HSE predicts that AsPO₅ (#19) has a low-frequency dielectric constant of 7.6.

r²SCAN predicts that barium yttrium oxide (#62) has a low-frequency dielectric constant of 17.9.

r²SCANh gives dolomite-type MgSn(BO₃)₂ a low-frequency dielectric constant of 7.9.

r²SCAN+U, with HSE06's ε∞ gives Bi₂MgMnO₆ (#146) a low-frequency dielectric constant of 39.9.

r²SCAN+rVV10 predicts that BiSbTe₃ (#160) has a low-frequency dielectric constant of 104.4.

r²SCAN gives Bi24V2O41 (P222) a low-frequency dielectric constant of 49.3.

HSEsol predicts that Cd₂SnGeP₄ (#82) has a low-frequency dielectric constant of 12.2.

HSEsol predicts that gallium(III) telluride (#9) has a low-frequency dielectric constant of 12.5.

r²SCAN0 predicts that yttrium hafnate pyrochlore has a low-frequency dielectric constant of 30.3.

r²SCANh predicts that Dy(OH)₂Br (#11) has a low-frequency dielectric constant of 9.7.

r²SCANh predicts that BaErAl₃SiO₃N₄ (#186) has a low-frequency dielectric constant of 12.5.

HSEsol predicts that Mg₂CdTe₃ (#9) has a low-frequency dielectric constant of 8.0.

r²SCANh gives chalcopyrite CuBSe₂ a low-frequency dielectric constant of 9.1.

r²SCAN+U, with PBEsol+U's ε∞ predicts that Fe₃(P₂O₇)₂ (#14) has a low-frequency dielectric constant of 9.3.

r²SCAN+U, with HSE06's ε∞ predicts that MgMnTi₂O₆ (#146) has a low-frequency dielectric constant of 19.4.

r²SCAN predicts that KAsO3 (P-1) has a low-frequency dielectric constant of 5.9.